{"compound": "Si2N2O", "space_group": "Cmc21", "system": "N on O's site, charge +1, spin 1, about Cs symmetry, nucleus: N with 2 Si at 1.77 Å, part of the defect and with the most spin", "method": "PBEsol on HSE06 geometries", "remark": "HSE06, which gave the structure, may spread the hole too far", "isotropic ¹⁴N hyperfine coupling a [MHz]": 14.4, "axial ¹⁴N hyperfine coupling b (A∥ = a + 2b) [MHz]": -15.2, "quadrupole coupling eQVzz/h of ¹⁴N [MHz]": -2.55, "net spin on the atom (in its Voronoi cell) [electrons]": 1.251}